Simulation summary

Within PBEsol ΔSCF on r2SCAN+rVV10 geometries, a Hf atom (in C2H6HfN; bonded to N, and to 4 O of the surface) of the adsorbed product of the step O-H* + (O)2Hf(NMe2)2* → (O)3Hf(NMe2)* + HNMe2 (earlier: Hf(NMe2)4 binds at O-H and loses NMe2 as HNMe2, then the grafted group loses NMe2 as HNMe2 to another O-H) on hydroxylated (-111) surface of monoclinic HfO2 with 2.3 terminal and 2.3 bridging OH groups per nm² (coverage = 0.76/nm2) (remark: not checked against measurements; the product may have lower forms; less sure for a transition metal in a compound) is found to have a core-level Hf 4f7/2 binding-energy shift (relative to Hf bonded to 4 N in gaseous Hf(NMe2)4) of 0.03 eV.